Task: estimate the r2SCAN result for Sc$_8$GeAs$_3$Se$_4$ (space group R$\bar{3}$m).
Answer: product of resistivity and electron mean free path along the least favourable axis 19.7 ×10⁻¹⁶ Ω m²